First-principles data

Q: What does HSE06 hybrid DFT give for a phosphorus atom occupying an oxygen lattice site in ZnGaInO4 in P2/m (cation-ordered structure, O site coordinated by 3 In + 1 Zn (mean distance 2.12 Å), total magnetic moment 1 μB for q = +6 and 0 μB for q = +5) (remark: it has rearranged away from the named sites; one charge is never the lowest (negative U); an unsure charge correction)?
A: The charge-state transition level (5+/6+) referenced to the VBM is 0.34 eV and the charge-state transition level (5+/6+) under the CBM is 2.68 eV.